DFT results

Fe3NiAs4 (Pm, No. 6) by r²SCAN => shear modulus G 77 GPa, Young's modulus 185 GPa
Li2HgGeO4 (Pmn21, No. 31) by HSE => ΔHf -1.59 eV atom⁻¹